Calculated properties

1. cubic perovskite NaMoO₃: r2SCAN meta-GGA density 4.80 g/cm³, energy above competing phases 12 meV/atom, cohesive energy 5.23 eV/atom, states at Fermi level 0.21 per eV per atom
2. 1T-PdSe2 (P-3m1): r2SCAN+rVV10 density 7.36 g/cm³, energy above competing phases -43 meV/atom, cohesive energy 3.61 eV/atom, states at Fermi level 0.40 per eV per atom [expt.: PdSe2 (distorted pyrite-type orthorhombic, Pbca): density 6.77 g/cm³]
3. Cr₂MoN₄ (chromium molybdenum nitride) (#227): r2SCAN meta-GGA density 5.84 g/cm³, cohesive energy 5.16 eV/atom
4. Rb2Pb2Se3 (I213): r2SCAN+rVV10 density 5.08 g/cm³, energy above competing phases 60 meV/atom, cohesive energy 3.17 eV/atom
5. Sc₄MgH₆ (scandium magnesium hydride) (#139): r2SCAN meta-GGA density 2.72 g/cm³, energy above competing phases 8 meV/atom, cohesive energy 3.51 eV/atom, states at Fermi level 0.29 per eV per atom
6. Li2YInO4 (I-4m2): r2SCAN meta-GGA density 5.00 g/cm³, energy above competing phases 21 meV/atom
7. Ti2Co2Si (Immm): r2SCAN meta-GGA density 6.12 g/cm³, energy above competing phases 165 meV/atom, cohesive energy 5.16 eV/atom, states at Fermi level 1.14 per eV per atom
8. Sb4O5Br2 (P21/c): r2SCAN+rVV10 density 5.34 g/cm³, energy above competing phases -9 meV/atom, cohesive energy 3.88 eV/atom
9. CdFeF₄ (cadmium iron fluoride) (#141): r2SCAN meta-GGA density 5.69 g/cm³, energy above competing phases 59 meV/atom, cohesive energy 3.91 eV/atom
10. YFe₄As₂ (yttrium iron arsenide) (#58): r2SCAN meta-GGA density 7.24 g/cm³, energy above competing phases 99 meV/atom, cohesive energy 4.53 eV/atom, states at Fermi level 0.37 per eV per atom
11. HoHg2 (P6/mmm): DFT (PBE) density 13.02 g/cm³, energy above competing phases 5 meV/atom, states at Fermi level 0.58 per eV per atom
12. Cu2GeSe3 (C2): DFT (PBE) density 5.33 g/cm³, energy above competing phases 66 meV/atom, cohesive energy 3.29 eV/atom, states at Fermi level 0.41 per eV per atom [expt.: Cu2GeSe3 (monoclinic): density 5.622 g/cm³ (calculated from X-ray cell)]
13. FeInF6 (R-3): r2SCAN meta-GGA density 4.35 g/cm³, energy above competing phases 11 meV/atom, cohesive energy 4.24 eV/atom
14. Bi1 La4 Si2 (#139): r2SCAN meta-GGA density 5.49 g/cm³, energy above competing phases 251 meV/atom, cohesive energy 4.55 eV/atom, states at Fermi level 0.40 per eV per atom
15. scandium oxysulfide (#194): r2SCAN meta-GGA density 3.78 g/cm³, energy above competing phases -34 meV/atom, cohesive energy 6.68 eV/atom
16. CrB (Cmcm): DFT (PBE) density 6.25 g/cm³, energy above competing phases 10 meV/atom, cohesive energy 5.71 eV/atom, states at Fermi level 0.69 per eV per atom [expt.: density 6.1 g/cm³ (orthorhombic, 298 K)]
17. Cl2 I2 Tc1 (#13): r2SCAN+rVV10 density 4.60 g/cm³, energy above competing phases 4 meV/atom, cohesive energy 3.06 eV/atom
18. Rh13Cu2 (I4/mmm): r2SCAN meta-GGA density 12.05 g/cm³, energy above competing phases 9 meV/atom, cohesive energy 5.21 eV/atom, states at Fermi level 1.10 per eV per atom
19. Cd3 I1 Sb1 Se3 Te1 (#186): r2SCAN+D4 density 5.52 g/cm³, energy above competing phases 38 meV/atom
20. CuIn₃SnP₄ (copper indium tin phosphide) (#160): r2SCAN+rVV10 density 4.62 g/cm³, energy above competing phases 108 meV/atom, cohesive energy 3.46 eV/atom
21. Zr2Fe9Si8 (P6/mmm): r2SCAN meta-GGA density 6.18 g/cm³, energy above competing phases 6 meV/atom, cohesive energy 5.19 eV/atom, states at Fermi level 0.51 per eV per atom
22. VReBr₆ (vanadium rhenium bromide) (#146): r2SCAN+U+rVV10 density 5.44 g/cm³, energy above competing phases 16 meV/atom
23. Fe₂GaVO₆ (iron gallium vanadium oxide) (#146): r2SCAN+U density 5.41 g/cm³, energy above competing phases 29 meV/atom
24. KLa₂Cu₂As₃ (potassium lanthanum copper arsenide) (#194): r2SCAN meta-GGA density 5.55 g/cm³, cohesive energy 4.16 eV/atom